Calculated properties

1. the product complex of the gas-phase ligand exchange Al(CH3)3 + AlI3 → Al(CH3)2I + Al(CH3)I2, singlet: ωB97X-D3(BJ) Al-C distance (bond that the reaction forms) 1.93 Å, Al-C Mayer bond order (bond that the reaction forms) 1.18
2. reactant-side complex (gas-phase ligand exchange, Al(CH3)2Cl + AlH(CH3)2 → AlH(CH3)Cl + Al(CH3)3), multiplicity = 1: ωB97X-D3(BJ) Al-C distance (bond that the reaction forms) 4.04 Å, Al-C Mayer bond order (bond that the reaction forms) 0.00
3. gaseous AlMe2Cl(PMe3): PBE0-D3(BJ) Al-C distance (centre to ligand) 1.964 Å, Al-Cl distance (centre to ligand) 2.180 Å, Al-P distance (centre to ligand) 2.462 Å, intrinsic atomic orbital charge on the central Al 0.89 e, Bader charge on the central Al 2.33 e
4. gaseous AlMe2(NiPr2), name: (diisopropylamido)dimethylaluminium: ωB97X-D3(BJ) Al-C distance (center to ligand) 1.958 Å, Al-N distance 1.785 Å, C-Al-C angle 120 degrees, smallest C-Al-N angle 117 degrees, largest C-Al-N angle 123 degrees
5. transition state of the gas-phase ligand exchange Ru(dmpd)2 + Al(CH3)3 → Ru(dmpd)(CH3) + Al(dmpd)(CH3)2, singlet path, step 1 of 2; dmpd: 2,4-dimethylpentadienyl: ωB97X-D3(BJ) Al-C distance (bond that the reaction forms) 2.35 Å, Al-C Mayer bond order (bond that the reaction forms) 0.35
6. gaseous Al(iPr)Cl⁻, singlet, anion of: chloro(isopropyl)aluminium: ωB97X-D3(BJ) Al-C distance (center to ligand) 2.058 Å, Al-Cl distance 2.301 Å, C-Al-Cl angle 96 degrees
7. reactant-side complex (gas-phase ligand exchange, Ta(CH3)3Cl2 + AlH3 → TaH(CH3)2Cl2 + AlH2(CH3)), multiplicity = 1: ωB97X-D3(BJ) Al-C distance (bond that the reaction forms) 3.44 Å, Al-C Mayer bond order (bond that the reaction forms) 0.00
8. transition state of the gas-phase reaction Al(CH3CH(CH3)O)(CH3)2 + B(OH)(OSiH3)2 → Al(OB(OSiH3)2)(CH3CH(CH3)O)(CH3) + CH4, singlet path; second reactant: a molecular model of boron's hydroxyl; surface modeled: silica: ωB97X-D3(BJ) Al-C distance (breaking bond) 2.11 Å, Al-C Mayer bond order (breaking bond) 0.73, H-O distance (breaking bond) 1.17 Å, H-O Mayer bond order (breaking bond) 0.42, Al-O distance (forming bond) 1.88 Å, Al-O Mayer bond order (forming bond) 0.62
9. gaseous AlMe(OtBu)⁻, singlet, anion of: (tert-butoxo)(methyl)aluminium: ωB97X-D3(BJ) Al-C distance (center to ligand) 2.036 Å, Al-O distance 1.799 Å, C-Al-O angle 96 degrees
10. gaseous Al(iPr)Cl⁺, singlet, cation of: chloro(isopropyl)aluminium: ωB97X-D3(BJ) Al-C distance (center to ligand) 1.944 Å, Al-Cl distance 2.015 Å, C-Al-Cl angle 178 degrees
11. the transition state of the gas-phase ligand exchange NiCp2 + Al(CH3)3 → Ni(CH3)Cp + Al(CH3)2Cp, triplet path, step 1 of 2: ωB97X-D3(BJ) Al-C distance (bond that the reaction forms) 2.43 Å, Al-C Mayer bond order (bond that the reaction forms) 0.36
12. gaseous AlMe3(PMe3): PBE0-D3(BJ) Al-C distance (centre to ligand) 1.984 Å, Al-P distance (centre to ligand) 2.485 Å, intrinsic atomic orbital charge on the central Al 0.90 e, Bader charge on the central Al 2.31 e